First-principles data

NH₃-facilitated water attack on cluster-modeled ZrO₂ (Zr(OH)₃-OZr(OH)₃) with Zr-O bond rupture in an aqueous medium, hydrolytic pathway, 1 M etchant, 3 added explicit waters by PBE0-D3(BJ)/SMD//B3LYP-D4 (remark: this method missed its lab check; in ωB97M-V/SMD it lies below a neighboring minimum, so is no barrier from that side; includes the metal's uptake of water; the metal may hold too few waters; forms with a further bridge, which can be much lower, were left out) => transition-state Gibbs energy with respect to the separated reactants (Zr–O scission, 25 °C) -6.7 kJ/mol